DFT results

crystal	symmetry	functional	result	measured
LiMg₂MnH₆	Fm3̄m, #225	DFT (r2SCAN)	density 2.65 g/cm3; signed distance to the hull of all other phases (positive above) 44 meV atom⁻¹; cohesive energy 2.48 eV atom⁻¹	-
beta-Li₃N	P6₃/mmc, #194	hybrid DFT (HSE06)	heat of formation -0.37 eV atom⁻¹	Li3N (P6/mmm): formation enthalpy -164.6 kJ/mol (298 K)
AcCdTl	P6₃mc, #186	DFT (PBE)	density 9.57 g/cm3; signed distance to the hull of all other phases (positive above) -31 meV atom⁻¹; cohesive energy 2.52 eV atom⁻¹; DOS(EF) 0.16 per eV per atom	-
Li2BaHfSi2O8	P-3	hybrid DFT (HSE06)	V/N 11.7 Å^3/atom	-
orthorhombic HgO	-	DFT (r2SCAN)	density 10.74 g/cm3; signed distance to the hull of all other phases (positive above) -389 meV atom⁻¹; cohesive energy 2.05 eV atom⁻¹	density 11.23 g/cm³ (orthorhombic), cohesive energy 400 kJ/mol (heats of formation)
SrPa₂O₆	P3̄1m, #162	hybrid DFT (HSE06)	calculated E_gap 5.11 eV	-
BeAlAsTe	Pca2₁, #29	r²SCAN+rVV10	heat of formation -0.51 eV atom⁻¹	-
CsVN2	Cmce	the RPA on formation and cohesion (on PBEsol's orbitals)	RPA formation energy -0.70 eV atom⁻¹; cohesive energy in the random-phase approximation 4.53 eV atom⁻¹	-